Computed values

- LiV₂O₅ in P1: r2SCAN+U ρ_calc 3.40 g cm⁻³, E_hull (compound itself excluded from the hull) 15 meV per atom
- Ni₂V₄O₁₃ in C2/m: r2SCAN+U ρ_calc 3.35 g cm⁻³, E_hull (compound itself excluded from the hull) 113 meV per atom
- BaAl2Ge2 in Pnma: DFT (PBE) ρ_calc 4.56 g cm⁻³, E_hull (compound itself excluded from the hull) -82 meV per atom, cohesive energy of the solid 3.65 eV per atom, total density of states (TDOS) at E_F 0.102 per eV per atom
- SmBi₃O₄Cl₄ in Pmm2: vdW-DF3-opt2 ρ_calc 7.38 g cm⁻³, E_hull (compound itself excluded from the hull) -7 meV per atom
- Co₃O₅Cl in P31m: r2SCAN+rVV10 ρ_calc 4.71 g cm⁻³, E_hull (compound itself excluded from the hull) 164 meV per atom, cohesive energy of the solid 4.41 eV per atom
- rock-salt cesium hydride: r2SCAN meta-GGA ρ_calc 3.43 g cm⁻³, E_hull (compound itself excluded from the hull) -69 meV per atom, cohesive energy of the solid 1.77 eV per atom [expt.: density 3.42 g/cm³ (rock salt, direct determination), cohesive energy 82 kcal/mol]
- TlAg₅Se₃ in Cmcm: DFT (PBE) ρ_calc 7.79 g cm⁻³, E_hull (compound itself excluded from the hull) 29 meV per atom, cohesive energy of the solid 2.62 eV per atom
- o-lithium manganese(III) oxide: r2SCAN+rVV10 ρ_calc 4.33 g cm⁻³, E_hull (compound itself excluded from the hull) -29 meV per atom, cohesive energy of the solid 4.93 eV per atom [expt.: density 4.2 g/cm³ (orthorhombic)]
- La₂AgAu₂Al₅ in Ibam: r2SCAN meta-GGA ρ_calc 7.26 g cm⁻³, E_hull (compound itself excluded from the hull) -9 meV per atom, cohesive energy of the solid 4.24 eV per atom, total density of states (TDOS) at E_F 0.43 per eV per atom
- NiPoF₆ in I4/m: r2SCAN+U ρ_calc 4.74 g cm⁻³
- EuPb in P4/mmm: r2SCAN meta-GGA ρ_calc 9.54 g cm⁻³, cohesive energy of the solid 3.21 eV per atom, total density of states (TDOS) at E_F 0.42 per eV per atom
- PtSi₂As₂ in P2₁/c: r2SCAN+rVV10 ρ_calc 7.32 g cm⁻³, cohesive energy of the solid 4.64 eV per atom, total density of states (TDOS) at E_F 0.279 per eV per atom
- Ba₂Mn₂CuAlP₄ in P4̄m2: r2SCAN meta-GGA ρ_calc 4.78 g cm⁻³, E_hull (compound itself excluded from the hull) -2 meV per atom, cohesive energy of the solid 4.12 eV per atom
- TlAgZr₂Se₅ in P2₁/m: r2SCAN+rVV10 ρ_calc 6.07 g cm⁻³, E_hull (compound itself excluded from the hull) 39 meV per atom, cohesive energy of the solid 4.57 eV per atom
- elpasolite Rb₂NaBiF₆: r2SCAN+rVV10 ρ_calc 4.84 g cm⁻³, cohesive energy of the solid 3.94 eV per atom
- Pb2ZnTiO5 in P4mm: vdW-DF-cx ρ_calc 8.04 g cm⁻³, E_hull (compound itself excluded from the hull) 118 meV per atom
- Th₃Ni₃Sb₄ in I4̄3d: r2SCAN meta-GGA ρ_calc 10.15 g cm⁻³, E_hull (compound itself excluded from the hull) -184 meV per atom, cohesive energy of the solid 5.20 eV per atom
- InMo₃Te₃ in P6₃/m: r2SCAN meta-GGA ρ_calc 7.10 g cm⁻³, E_hull (compound itself excluded from the hull) -8 meV per atom, cohesive energy of the solid 4.02 eV per atom
- CaCoO(AsO₄) in P1̄: r2SCAN meta-GGA ρ_calc 4.46 g cm⁻³, E_hull (compound itself excluded from the hull) 30 meV per atom, cohesive energy of the solid 4.93 eV per atom
- Tl₂PdSe₂ in Pbam: r2SCAN+rVV10 ρ_calc 8.82 g cm⁻³, E_hull (compound itself excluded from the hull) -4 meV per atom, cohesive energy of the solid 3.34 eV per atom, total density of states (TDOS) at E_F 0.08 per eV per atom
- trirutile LiNiFeF₆ in P4₂nm: r2SCAN+U ρ_calc 4.00 g cm⁻³, E_hull (compound itself excluded from the hull) -13 meV per atom
- Al(OH)₂F·H₂O in Cmc2₁: r2SCAN+rVV10 ρ_calc 2.37 g cm⁻³, cohesive energy of the solid 4.41 eV per atom
- CdAs₂O₆ (cadmium metaarsenate) in C2/m: r2SCAN+rVV10 ρ_calc 4.99 g cm⁻³, cohesive energy of the solid 4.00 eV per atom
- KMnF₄ (potassium tetrafluoromanganate(III)) in P1̄: DFT (PBE) ρ_calc 2.65 g cm⁻³, cohesive energy of the solid 4.19 eV per atom